{"compound": "(-1 1 1)-oriented triclinic Ag2VCO2F6 surface", "space_group": "P-1, #2", "method": "r2SCAN meta-GGA", "surface energy per unit area [J m-2]": 0.16}
{"compound": "BeW2N4", "space_group": "R3m", "system": "(10-14) surface", "method": "r2SCAN meta-GGA", "remark": "may be polar", "surface energy per unit area [J m-2]": 2.60}
{"compound": "(11-20)-oriented NiAs-type vanadium monotelluride surface", "method": "r2SCAN meta-GGA", "surface energy per unit area [J m-2]": 1.02}